Computed values

compound  symmetry  system  theory  remark  ionization potential (IP) [eV]
Cs2BaCd2Se4  C2/m, #12  (010) face, 8.9 Å film  HISS+SOC  -  4.70
RbAgH2Br4  I222, #23  (010) face, 12.1 Å film  DFT (LDA)  -  6.08
CsRbTlSb  Imm2, #44  (010) face, 9.3 Å film  DFT-HSE06  -  2.18
TlInF3  I4/mmm  (100) surface, 6.5 Å film  DFT-r2SCAN  -  5.47
YAsS4  P-1, #2  2D sheet, 1 layer  DFT (LDA)  -  6.84
Ba2NH (barium hydride nitride)  P-3m1, #164  (11-20) face, 3.9 Å film  DFT (LDA)  -  2.08
FrK2NbO4  I-42m  (100) surface, 13.0 Å film  DFT-PBEsol  -  5.46
PdTeO3  P2_1/m, #11  2D sheet, 2 layers  DFT-HSE06  -  5.50
InGa4As4Sb  Cm, #8  (010) face, 4.1 Å film  HISS  -  5.75
La2ZnRhO6  P21/c  (010) surface, 5.7 Å film  DFT-HSE06  doubtful: this k-mesh is coarse for a metal  6.07
W2SeTe3  -  2D sheet  optPBE-vdW  doubtful  4.87
CaZnPH  R-3m, #166  (11-20) face, 8.0 Å film  DFT (LDA)  -  3.91
Ga4BP4Sb  R3m  (11-20) surface, 7.6 Å film  DFT (LDA)  -  5.00
MgCdSeTe  Cc  (010) surface, 4.4 Å film  r²SCAN+D3(BJ)-ATM  -  6.10
SrCO3 (strontium carbonate)  Ama2, #40  (110) face, 10.7 Å film  DFT-r2SCAN  -  5.91
Y3Sc2AlN6  C2/m, #12  (010) face, 9.8 Å film  DFT-r2SCAN  -  3.12